Computed values

Calculations on MoFeSi (space group Pnma) with r2SCAN yield a mean net atomic charge of Mo from Bader analysis of 0.45 e, a mean net atomic charge of Fe from Bader analysis of 0.05 e and a mean net atomic charge of Si from Bader analysis of -0.51 e. With r2SCAN, we obtain for ordered Hf2Ge0.5Si0.5 (space group I422) a mean net atomic charge of Hf from Bader analysis of 0.82 e, a mean net atomic charge of Ge from Bader analysis of -1.64 e and a mean net atomic charge of Si from Bader analysis of -1.63 e.